| Formula | Space group | Theory | N type limit below conduction band [eV] |
|---|---|---|---|
| rhombohedral YOF | R-3m | r2SCAN with HSE06 band edges | 0.80 |